First-principles data

According to r²SCAN, Ru2LaGeN (No. 63) has a root-mean-square Fermi velocity of 0.40 ×10⁶ m/s, a logarithmic average phonon frequency ω_log of 21 meV, an α²F(ω)/ω-weighted RMS phonon energy of 30 meV, an Eliashberg function moment 2∫ω α²F(ω) dω of 350 meV², a phonon energy at which the cumulative electron-phonon coupling λ(ω) reaches half its total of 18 meV and a maximum phonon energy of 98 meV.

According to r²SCAN, B2 CuSc (No. 221) has a root-mean-square Fermi velocity of 0.57 ×10⁶ m/s, a logarithmic average phonon frequency ω_log of 11 meV, an α²F(ω)/ω-weighted RMS phonon energy of 16 meV, an Eliashberg function moment 2∫ω α²F(ω) dω of 120 meV², a phonon energy at which the cumulative electron-phonon coupling λ(ω) reaches half its total of 9.2 meV and a maximum phonon energy of 30 meV.

According to r²SCAN, Ni2LuGe2 (No. 139) has a root-mean-square Fermi velocity of 0.51 ×10⁶ m/s, a logarithmic average phonon frequency ω_log of 12 meV, an α²F(ω)/ω-weighted RMS phonon energy of 16 meV, an Eliashberg function moment 2∫ω α²F(ω) dω of 130 meV², a phonon energy at which the cumulative electron-phonon coupling λ(ω) reaches half its total of 11 meV and a maximum phonon energy of 35 meV.

According to r²SCAN, PdAsS (No. 198) has a root-mean-square Fermi velocity of 0.32 ×10⁶ m/s, a density of states at the Fermi level for both spins of 0.60 per eV per atom, a λtr of 0.51, a phonon energy ħω where cumulative λtr(ω) reaches λtr/2 of 23 meV and a median phonon energy weighted by contribution to the resistivity at 77 K of 14 meV.